Simulation summary

Within DFT (r2SCAN), double perovskite strontium aluminum tantalate (space group Fm-3m) (+1.2% axial strain in the [001] direction) is found to have a lowest zone-centre optic mode frequency (negative when imaginary) of 16.21 cm^-1.
Within PET-OMat-S+D3(BJ) (machine-learned potential), HfZrTiS6 (space group P3m1) is found to have a lowest zone-centre optic mode frequency (negative when imaginary) of -48.15 cm^-1.
K2AlH5 (space group P4/mmm) was studied in DFT (LDA), where its lowest zone-centre optic mode frequency (negative when imaginary) equals 107.2 cm^-1.
Within DFT (r2SCAN), silver(II) sulfate (space group P-1) is found to have a lowest zone-centre optic mode frequency (negative when imaginary) of 66.17 cm^-1.